First-principles data

MACE-MPA-0 (machine-learned potential) run on rock-salt scandium monosulphide (Fm-3m) (remark: without LO-TO splitting) finished: highest phonon wavenumber at q = 0 (without LO–TO splitting) = 283 cm^-1
DFT (PBEsol) run on molybdenum(IV) selenide (MoSe2), 2D sheet, keeping the NbSe2 lattice (remark: without LO-TO splitting) finished: highest phonon wavenumber at q = 0 (without LO–TO splitting) = 340 cm^-1